lone Pb ad-atom on Hf(0001)
functional: DFT-PBEsol
distance to the closest Hf atom at the transition state for the easiest surface hop: 3.00 Å
transition-state height above the clean surface's topmost atom, for the lowest-barrier hop: 2.43 Å
adatom local spin magnetic moment, magnitude, by Hirshfeld analysis at the saddle of the minimum-barrier hop: 0.00 Bohr magnetons